Computed values

Q: What does r²SCAN+rVV10 give for the (100) facet of YbRu2Si2 [I4/mmm] (8.3 Å film)?
A: The electronic density of states near the Fermi level (within about 0.2 eV) is 0.452 states/eV per atom.

Q: What does DFT (PBEsol) give for BaPtAuBiSb [P21/m]?
A: The lowest optical phonon frequency at Γ (imaginary shown as negative) is 33.35 cm-1.